Calculated properties

Formula  Symmetry  Theory  Remark  Formation energy per atom [eV/atom]
Hg₈S₅Se₃  P3m1  SCAN  doubtful: it includes the strain energy of another functional's geometry  -0.22
Cs₂Zn₃N₂Se  P6/mmm  SevenNet-l3i5 (machine-learned potential)  -  -0.15
Ga5P2As2Sb  I-4m2  PET-OMAD-S (machine-learned potential)  -  -0.28
Sc₂GaN₃  C2/m  PET-MAD-S 1.6 (machine-learned potential)  -  -1.51
BaNCSCl  P2₁/m  DFT-PBEsol  doubtful: it includes the strain energy of another functional's geometry  -1.12
Sn₄SSe₄Te₃  Pm  rVV10  -  -0.17
MgMnTe₂  Pmn2₁  PET-OMat-S+D3(BJ) (machine-learned potential)  not the ground state  -0.43
LiCaAlP₂  Pmmm  DFT (LDA)  -  -0.29
MgZnO₂  P3m1  DFT-PBEsol  -  -2.08
LiAlTi₂O₆  Pmm2  DFT-PBE  -  -2.71
Zr₃Si₃N₈  C2  DFT-PBE  doubtful: it includes the strain energy of another functional's geometry  -1.17
Pb₃HfSn₂O₉  P4/mmm  SevenNet-l3i5 (machine-learned potential)  -  -1.76